{"compound": "tetragonal AuPdNiTi", "space_group": "I-4m2", "method": "r2SCAN", "width of the hyperbolic frequency range [eV]": 0.00, "interband ε_2 averaged over 800–2500 nm": 19}
{"compound": "monoclinic Sc4AuSe2S", "space_group": "P2/m", "method": "r2SCAN", "width of the hyperbolic frequency range [eV]": 0.00, "interband ε_2 averaged over 800–2500 nm": 24}
{"compound": "MgNi5Al4", "space_group": "P4/mmm", "method": "r2SCAN", "width of the hyperbolic frequency range [eV]": 0.00, "interband ε_2 averaged over 800–2500 nm": 14}
{"compound": "monoclinic Cu3Pd2La2", "space_group": "C2/m", "method": "r2SCAN", "width of the hyperbolic frequency range [eV]": 0.00, "interband ε_2 averaged over 800–2500 nm": 37}